Calculated properties

## Ba2GaGeN [P21/m, no. 11]
r2SCAN results
bulk modulus: 33 GPa

## Li2CaUF8 [I-4, no. 82]
r²SCAN+U results
bulk modulus: 74 GPa

## Nb2Co3Ga [P63/mmc, no. 194]
r2SCAN results
bulk modulus: 188 GPa

## Ti3O3N2 [Cmcm, no. 63]
r²SCAN+U results
bulk modulus: 196 GPa

## AgZn2AlSe4 [I-4]
r²SCAN+rVV10 results
bulk modulus: 66 GPa

## La4BiSe3 [Pmmm]
r2SCAN results
bulk modulus: 65 GPa

## SmPd2Ga2 [I4/mmm, no. 139]
r2SCAN results
bulk modulus: 108 GPa

## Sc2PbP [R-3m]
r2SCAN results
bulk modulus: 76 GPa

## Ge2SiS6 [C2/c, no. 15]
r²SCAN+rVV10 results
bulk modulus: 24 GPa

## CsCl-type YRh
r2SCAN results
bulk modulus: 117 GPa

## BaSn2S3 [P21/m, no. 11]
r²SCAN+rVV10 results
bulk modulus: 35 GPa

## Ni7(PO4)6 [P-1, no. 2]
r²SCAN+U results
bulk modulus: 108 GPa

## melilite-type Sr2MgGe2O7
r2SCAN results
bulk modulus: 84 GPa

## Zn3BeSe4 [R3m, no. 160]
r2SCAN results
bulk modulus: 68 GPa

## Ba2RhC2 [P-3m1, no. 164]
r2SCAN results
bulk modulus: 62 GPa

## Cd3TeSe2 [Cc]
r²SCAN+rVV10 results
bulk modulus: 50 GPa

## YWB4 [Pbam, no. 55]
r2SCAN results
bulk modulus: 229 GPa

## K2Pd3Se4 [Fddd, no. 70]
r²SCAN+rVV10 results
bulk modulus: 28 GPa

## Sc2BeSi3 [P6/mmm, no. 191]
r2SCAN results
bulk modulus: 107 GPa

## LuZnGaO4 [R3m, no. 160]
r2SCAN results
bulk modulus: 175 GPa

## Gd2Mo4O15 [P-1, no. 2]
r2SCAN results
bulk modulus: 63 GPa

## ZrSnSe4 [P2/m, no. 10]
r2SCAN results
bulk modulus: 22 GPa

## Ag2BeSnSe4 [I-42m, no. 121]
r2SCAN results
bulk modulus: 56 GPa

## cubic Laves phase LuAl2 [Fd-3m, no. 227]
r2SCAN results
bulk modulus: 91 GPa

## α-Mg2V2O7
r2SCAN results
bulk modulus: 102 GPa

## GaCr(BO3)2 [R-3]
r²SCAN+U results
bulk modulus: 215 GPa

## Cu2C6N5H4Br [Cc, no. 9]
r²SCAN+rVV10 results
bulk modulus: 35 GPa

## TlBSe3 [Cc, no. 9]
r²SCAN+rVV10 results
bulk modulus: 27 GPa

## InSn3 [I4/mmm, no. 139]
r2SCAN results
bulk modulus: 48 GPa

## LiLa4NiO8 [Cmmm, no. 65]
r²SCAN+U results
bulk modulus: 148 GPa

## gamma TiAl
r2SCAN results
bulk modulus: 115 GPa
observed: TiAl (γ, P4/mmm): bulk modulus 110 GPa (298 K)

## BaRhCd [C2/m, no. 12]
r2SCAN results
bulk modulus: 33 GPa